First-principles data

## Sc2SnSb (Cmcm)
r2SCAN meta-GGA results
density of states within about 0.2 eV of the Fermi level: 0.371 states/eV per atom
shear modulus (Hill average): 37.31 GPa
Young's modulus (Hill average): 95.31 GPa
Poisson's ratio (Hill average): 0.277
longitudinal speed of sound in a polycrystal: 4.666 km/s
transverse speed of sound in a polycrystal: 2.591 km/s

## Ti2SiGe (Pmmm), +4.5% shear strain between [001] and [100]
vdW-DF-cx results
density of states within about 0.2 eV of the Fermi level: 0.601 states/eV per atom
mean Fermi velocity: 3.575 10⁵ m/s
energy relative to the unstrained cell: 5.819 meV/atom
shear stress: 2.703 GPa

## germane (No. 63)
rev-vdW-DF2 results
density of states within about 0.2 eV of the Fermi level: 0.144 states/eV per atom
energy relative to the P212121 structure: 190.3 meV/atom

## AuAsSe (P21/m), at 3 GPa
optB88-vdW results
remark: doubtful
density of states within about 0.2 eV of the Fermi level: 0.391 states/eV per atom

## WC-type molybdenum phosphide, (11$\bar{2}$0) biaxial strain, ε = -1%
PBEsol+SOC results
density of states within about 0.2 eV of the Fermi level: 0.390 states/eV per atom
mean Fermi velocity: 6.211 10⁵ m/s
energy relative to the unstrained cell: 4.322 meV/atom
mean in-plane stress, positive in tension: -4.924 GPa

## NbTaSi$_{3}$C$_{5}$ (No. 156), uniaxially strained by +2% along [1$\bar{1}$00]
HSE06 hybrid DFT results
density of states within about 0.2 eV of the Fermi level: 0.213 states/eV per atom

## InB$_{4}$N$_{2}$As$_{3}$ (No. 160)
r2SCAN+rVV10 results
density of states within about 0.2 eV of the Fermi level: 0.123 states/eV per atom

## GaAu$_{4}$Ca$_{2}$Ge$_{3}$ (No. 115), pressure: 8 GPa
WC results
remark: doubtful: the average over energy may be far from the value at the Fermi level itself, and can even change the other way
density of states within about 0.2 eV of the Fermi level: 0.376 states/eV per atom

## Ta$_{2}$TiHfSi$_{4}$ (No. 47), in the HfTiV$_{2}$Si$_{4}$ lattice
r2SCAN+SOC results
density of states within about 0.2 eV of the Fermi level: 0.441 states/eV per atom

## Fe$_{2}$NpSi$_{2}$ (No. 139), (001) biaxial strain, ε = +3%
DFT (PBEsol) results
density of states within about 0.2 eV of the Fermi level: 2.048 states/eV per atom
spin polarisation near the Fermi level: 72.08 %
largest spin moment on one atom: 3.140 μB
energy relative to the unstrained cell: 23.09 meV/atom
mean in-plane stress, positive in tension: 8.961 GPa

## MoAu8 (I4/mmm)
DFT (PBEsol) results
density of states within about 0.2 eV of the Fermi level: 0.694 states/eV per atom

## NiPd$_{2}$RuSi$_{4}$ (No. 6)
N12-SX results
density of states within about 0.2 eV of the Fermi level: 0.146 states/eV per atom

## Pd$_{2}$Co$_{3}$Fe$_{2}$ (No. 12)
r2SCAN meta-GGA results
density of states within about 0.2 eV of the Fermi level: 0.815 states/eV per atom
spin polarisation near the Fermi level: -70.23 %
largest spin moment on one atom: 2.948 μB

## Cu$_{2}$Y$_{2}$S (No. 187)
r2SCAN meta-GGA results
density of states within about 0.2 eV of the Fermi level: 0.549 states/eV per atom

## V$_{2}$Ni$_{2}$Si$_{3}$Ge (No. 99)
DFT (PBEsol) results
density of states within about 0.2 eV of the Fermi level: 0.678 states/eV per atom

## MgZrNi (P-62m)
DFT (PBEsol) results
density of states within about 0.2 eV of the Fermi level: 0.853 states/eV per atom
shear modulus (Hill average): 29.20 GPa
Young's modulus (Hill average): 80.40 GPa
elastic constant C11: 136.8 GPa
elastic constant C12: 97.16 GPa
elastic constant C13: 96.47 GPa

## CoPdSi (P4/nmm)
r2SCAN meta-GGA results
density of states within about 0.2 eV of the Fermi level: 0.474 states/eV per atom

## HfAuCuIn (F-43m)
DFT-LDA results
density of states within about 0.2 eV of the Fermi level: 0.329 states/eV per atom

## 1T-niobium disulfide (No. 164), uniaxial ε_[0001] = -1.5%, ε$_{⊥}$ = 0
r2SCAN+rVV10 results
density of states within about 0.2 eV of the Fermi level: 0.596 states/eV per atom
mean Fermi velocity: 4.574 10⁵ m/s

## V$_{5}$Ti (No. 164)
SCAN results
density of states within about 0.2 eV of the Fermi level: 1.692 states/eV per atom

## Ni$_{4}$Co$_{3}$Fe$_{3}$ (No. 156)
DFT (PBEsol) results
density of states within about 0.2 eV of the Fermi level: 1.179 states/eV per atom
spin polarisation near the Fermi level: -44.11 %
largest spin moment on one atom: 2.326 μB

## ZnNi$_{4}$Sc (No. 216)
DFT (PBEsol) results
density of states within about 0.2 eV of the Fermi level: 0.638 states/eV per atom
shear modulus (Hill average): 77.54 GPa
Young's modulus (Hill average): 202.2 GPa
elastic constant C11: 254.3 GPa
elastic constant C12: 130.7 GPa
elastic constant C44: 90.25 GPa

## CaPt2GaPb (P4/nmm)
DFT (PBEsol) results
density of states within about 0.2 eV of the Fermi level: 0.477 states/eV per atom

## VNb2S3Se3 (P3m1)
DFT-LDA results
density of states within about 0.2 eV of the Fermi level: 0.659 states/eV per atom
spin polarisation near the Fermi level: 2.30 %
largest spin moment on one atom: 0.724 μB

## InBP$_{2}$ (No. 156), +1.5% (0001) biaxial strain, out-of-plane dimension fixed
SCAN+rVV10 results
density of states within about 0.2 eV of the Fermi level: 0.065 states/eV per atom

## AlCuPt$_{2}$ (No. 123)
r2SCAN meta-GGA results
density of states within about 0.2 eV of the Fermi level: 0.184 states/eV per atom
mean Fermi velocity: 6.470 10⁵ m/s

## Ti4NbMoNi2 (P4/mmm)
r2SCAN+rVV10 results
density of states within about 0.2 eV of the Fermi level: 0.950 states/eV per atom

## ZnLaSi$_{2}$ (No. 11), uniaxially strained by +1.5% along [100]
HSE06 hybrid DFT results
density of states within about 0.2 eV of the Fermi level: 0.266 states/eV per atom

## Pt$_{5}$MnSb (No. 123), in the MnCu$_{5}$Sb lattice
r2SCAN meta-GGA results
density of states within about 0.2 eV of the Fermi level: 0.349 states/eV per atom
spin polarisation near the Fermi level: 33.62 %
largest spin moment on one atom: 3.930 μB
orbital moment of the most magnetic element: 0.035 μB

## PdIr$_{4}$Nb$_{5}$ (No. 123), uniaxially strained by +1% along [001]
DFT (PBEsol) results
density of states within about 0.2 eV of the Fermi level: 0.829 states/eV per atom
energy relative to the unstrained cell: 1.341 meV/atom
uniaxial stress, positive in tension: 3.162 GPa

## CuPdTi$_{2}$Hf$_{2}$ (No. 65), (001) biaxial strain, ε = -2.4%
DFT (PBEsol) results
density of states within about 0.2 eV of the Fermi level: 0.639 states/eV per atom
energy relative to the unstrained cell: 11.79 meV/atom
mean in-plane stress, positive in tension: -4.606 GPa

## NiPt$_{4}$Fe$_{5}$ (No. 123)
OFR2 results
density of states within about 0.2 eV of the Fermi level: 0.702 states/eV per atom
spin polarisation near the Fermi level: -48.83 %
largest spin moment on one atom: 2.997 μB